Si36N22C28H54 model of a-SiCN:H at 39 at% H, reaction Si-C + CH3OH → Si-OCH3 + H-C of one molecule with one Si-C bond, once the molecule has reacted with one 1.89 Å bond taken as typical, where the attacked silicon was bonded to 3 N and 1 C and the departing carbon to 2 H and 2 Si, making angles of 107°, 110° and 115° with the bond
functional: r2SCAN+rVV10
remark: the glass is a bond-switching model
q_Bader(attacked Si): 3.12 e
leaving C Bader charge: -0.64 e
net Bader charge on the reacting molecule's O: -1.40 e
Bader charge on the transferred H atom: 0.02 e